monoclinic HfO2 (P21/c), Sn on Hf's site next to interstitial H, charge 0, spin 1/2, about C1 symmetry, nucleus: O with 1 H at 0.97 Å, 2 Hf at 2.14 to 2.24 Å and 1 Sn at 2.29 Å, 2.29 Å from the atom with the most spin | HSE06 hybrid DFT (remark: this charge is never the stable one) | net p spin on the atom (in its PAW sphere) 0.041 electrons
alpha-quartz SiO2, As on the Si site complexed with a Si vacancy, charge 0, spin 1/2, about C1 symmetry, nucleus: O with 1 O at 1.33 Å and 1 Si at 1.69 Å, part of the defect, 1.33 Å from the atom with the most spin | HSE06 hybrid DFT | net p spin on the atom (in its PAW sphere) 0.207 electrons
β-Si3N4, C on the N site complexed with C on the Si site, charge +2, spin 1/2, on the N site with 3 Si at a mean 1.73 Å, about Cs symmetry, nucleus: N with 1 C at 1.44 Å and 2 Si at 1.74 Å, 1.44 Å from the atom with the most spin | HSE06 hybrid DFT | net p spin on the atom (in its PAW sphere) 0.010 electrons
α-Al2O3 (R-3c), C on O's site next to N on O's site, charge +1, spin 1, about C1 symmetry, nucleus: N with 1 C at 1.37 Å and 3 Al at 1.90 to 2.05 Å, part of the defect, 1.37 Å from the atom with the most spin | HSE06 hybrid DFT (remark: the ground state is unsure) | net p spin on the atom (in its PAW sphere) 0.230 electrons